First-principles data

According to TPSS, Zr2RuVN4 (P3m1) (at the lattice parameters of Zr2NbVN4) has a density of electronic states g(E) within roughly 0.2 eV on either side of the Fermi level of 0.564 states/eV per atom.

According to SCAN, BaAuZn2 (R-3m) has a density of electronic states g(E) within roughly 0.2 eV on either side of the Fermi level of 0.584 states/eV per atom and an average band velocity magnitude at E_F of 5.551 10⁵ m/s.

According to PBEsol, MgZr3 (Pmmn) has a density of electronic states g(E) within roughly 0.2 eV on either side of the Fermi level of 0.934 states/eV per atom, a Hill shear modulus of 45.70 GPa, an aggregate Young's modulus Y (VRH) of 116.2 GPa, a Poisson's ratio from the Hill-averaged bulk and shear moduli of 0.271, a longitudinal wave velocity of the polycrystalline aggregate of 5.069 km s⁻¹ and a S-wave velocity of the polycrystalline material of 2.840 km s⁻¹.

According to LDA, LaAg2Al2 (I4/mmm) (biaxial ε_∥ = -0.75%, (110) plane) has a density of electronic states g(E) within roughly 0.2 eV on either side of the Fermi level of 0.614 states/eV per atom, an energy difference ΔE with respect to the unstrained lattice of 0.819 meV/atom and an average in-plane normal stress (+ tensile, − compressive) of -0.878 GPa.

At the HSE06 level, Co3Cu (P4/mmm) (remark: doubtful: the run may have ended in a false, metastable or unconverged electronic or spin state) shows a density of electronic states g(E) within roughly 0.2 eV on either side of the Fermi level of 0.357 states/eV per atom, a spin polarization near the Fermi level of -34.46 % and a largest on-site spin moment of 2.055 μB.

At the r2SCAN+D3(BJ)-ATM level, LaSc2Ga3 (P4/mmm) (biaxial ε_∥ = -1.6%, (001) plane) shows a density of electronic states g(E) within roughly 0.2 eV on either side of the Fermi level of 0.444 states/eV per atom, an energy difference ΔE with respect to the unstrained lattice of 3.640 meV/atom and an average in-plane normal stress (+ tensile, − compressive) of -1.764 GPa.

At the r2SCAN level, infinite-layer CaCuO2 (biaxial ε_∥ = +1.6%, (110) plane) shows a density of electronic states g(E) within roughly 0.2 eV on either side of the Fermi level of 0.173 states/eV per atom, an average band velocity magnitude at E_F of 6.806 10⁵ m/s, an unscreened plasma energy averaged over polarisation directions of 4.298 eV, an orientationally averaged ρλ figure of merit of 18.89 10⁻¹⁶ Ω m², an energy difference ΔE with respect to the unstrained lattice of 5.224 meV/atom and an average in-plane normal stress (+ tensile, − compressive) of 4.389 GPa.

According to r2SCAN, Pd2GeSb (Pmc21) has a density of electronic states g(E) within roughly 0.2 eV on either side of the Fermi level of 0.415 states/eV per atom.

According to r2SCAN-L, PdIn2 (P4/mmm) has a density of electronic states g(E) within roughly 0.2 eV on either side of the Fermi level of 0.381 states/eV per atom and an average band velocity magnitude at E_F of 9.823 10⁵ m/s.

At the MS1 level, A15 V3Sn shows a density of electronic states g(E) within roughly 0.2 eV on either side of the Fermi level of 1.401 states/eV per atom.

According to PBEsol, Ca2Au3 (P-3m1) (on the lattice of Ca2Cu3) has a density of electronic states g(E) within roughly 0.2 eV on either side of the Fermi level of 0.395 states/eV per atom, an unscreened plasma energy averaged over polarisation directions of 3.760 eV, an intraband plasma energy for polarisation parallel to the basal plane of 3.955 eV, an intraband plasma frequency ω_p (E ∥ c) of 3.336 eV, an orientationally averaged ρλ figure of merit of 21.50 10⁻¹⁶ Ω m² and a basal-plane ρλ of 20.12 10⁻¹⁶ Ω m².

According to HSE06, BaPdP (P63/mmc) (remark: doubtful) has a density of electronic states g(E) within roughly 0.2 eV on either side of the Fermi level of 0.258 states/eV per atom.

At the HSE06 level, TaNbVN3 (Amm2) shows a density of electronic states g(E) within roughly 0.2 eV on either side of the Fermi level of 0.044 states/eV per atom.

At the LDA level, YRh3Al2 (P6/mmm) (at the lattice parameters of YCu3Al2) shows a density of electronic states g(E) within roughly 0.2 eV on either side of the Fermi level of 0.592 states/eV per atom.

According to r2SCAN, AuCu5Ga2 (I4/mmm) has a density of electronic states g(E) within roughly 0.2 eV on either side of the Fermi level of 0.289 states/eV per atom.

According to r2SCAN, NbTi2 (Fd-3m) (on the lattice of NbV2) has a density of electronic states g(E) within roughly 0.2 eV on either side of the Fermi level of 1.798 states/eV per atom, an unscreened plasma energy averaged over polarisation directions of 3.495 eV and an orientationally averaged ρλ figure of merit of 9.052 10⁻¹⁶ Ω m².

At the PBEsol level, MgHfZn6 (P4/mmm) shows a density of electronic states g(E) within roughly 0.2 eV on either side of the Fermi level of 0.495 states/eV per atom, a Hill shear modulus of 36.09 GPa, an aggregate Young's modulus Y (VRH) of 95.29 GPa, an elastic stiffness coefficient c11 of 133.1 GPa, an elastic stiffness coefficient c12 of 56.08 GPa and an elastic stiffness coefficient c13 of 78.83 GPa.

At the HSE06 level, ZrAu5Sb (P4/mmm) shows a density of electronic states g(E) within roughly 0.2 eV on either side of the Fermi level of 0.431 states/eV per atom, a Hill shear modulus of 20.83 GPa, an aggregate Young's modulus Y (VRH) of 58.63 GPa, an elastic stiffness coefficient c11 of 117.0 GPa, an elastic stiffness coefficient c12 of 96.21 GPa and an elastic stiffness coefficient c13 of 95.98 GPa.

According to r2SCAN+rVV10, TiW3 (P4/mmm) has a density of electronic states g(E) within roughly 0.2 eV on either side of the Fermi level of 0.705 states/eV per atom and an average band velocity magnitude at E_F of 5.799 10⁵ m/s.

According to LDA (VWN), NbRuCo2 (P4/mmm) has a density of electronic states g(E) within roughly 0.2 eV on either side of the Fermi level of 1.042 states/eV per atom and an average band velocity magnitude at E_F of 3.316 10⁵ m/s.

According to HSE06, Nd2BiO2 (I4/mmm) has a density of electronic states g(E) within roughly 0.2 eV on either side of the Fermi level of 0.742 states/eV per atom, a spin polarization near the Fermi level of 84.65 % and a largest on-site spin moment of 3.035 μB.

According to HSE06, Zn2C (P-3m1) has a density of electronic states g(E) within roughly 0.2 eV on either side of the Fermi level of 0.226 states/eV per atom and an average band velocity magnitude at E_F of 7.580 10⁵ m/s.

At the r2SCAN level, Zr3PtAl3Si2 (P-62m) shows a density of electronic states g(E) within roughly 0.2 eV on either side of the Fermi level of 0.785 states/eV per atom.

At the PBEsol level, ZrNi2Si2 (I4/mmm) (biaxial ε_∥ = -1.2%, (001) plane) shows a density of electronic states g(E) within roughly 0.2 eV on either side of the Fermi level of 0.639 states/eV per atom, an energy difference ΔE with respect to the unstrained lattice of 2.979 meV/atom and an average in-plane normal stress (+ tensile, − compressive) of -2.958 GPa.

According to WC, Y3AuZn2 (P-3m1) has a density of electronic states g(E) within roughly 0.2 eV on either side of the Fermi level of 0.811 states/eV per atom.

At the r2SCAN level, Er2AsO2 (I4/mmm) shows a density of electronic states g(E) within roughly 0.2 eV on either side of the Fermi level of 2.053 states/eV per atom, a spin polarization near the Fermi level of -92.89 % and a largest on-site spin moment of 2.837 μB.

At the OFR2 level, SrPtBi2 (Cmmm) shows a density of electronic states g(E) within roughly 0.2 eV on either side of the Fermi level of 0.200 states/eV per atom.

According to PBEsol, YCuZnAl (R3m) has a density of electronic states g(E) within roughly 0.2 eV on either side of the Fermi level of 0.559 states/eV per atom, an average band velocity magnitude at E_F of 4.884 10⁵ m/s, a Hill shear modulus of 36.63 GPa, an aggregate Young's modulus Y (VRH) of 95.17 GPa, an elastic stiffness coefficient c11 of 172.2 GPa and an elastic stiffness coefficient c12 of 57.86 GPa.

At the HSE03 level, NiAs-type SnCu (biaxial ε_∥ = +2.4%, (10-10) plane) (remark: doubtful: the k-mesh, or the interpolation on it, may be too coarse) shows a density of electronic states g(E) within roughly 0.2 eV on either side of the Fermi level of 0.302 states/eV per atom and an average band velocity magnitude at E_F of 12.24 10⁵ m/s.

According to TM, IrB4 (R-3m) (at the lattice parameters of NiB4) has a density of electronic states g(E) within roughly 0.2 eV on either side of the Fermi level of 0.395 states/eV per atom.

At the BEEF-vdW level, ZrTe2 (zirconium(IV) telluride) (R-3m) shows a density of electronic states g(E) within roughly 0.2 eV on either side of the Fermi level of 0.298 states/eV per atom and an average band velocity magnitude at E_F of 4.300 10⁵ m/s.

According to HSE06, ScPdGa5 (P4/mmm) has a density of electronic states g(E) within roughly 0.2 eV on either side of the Fermi level of 0.325 states/eV per atom.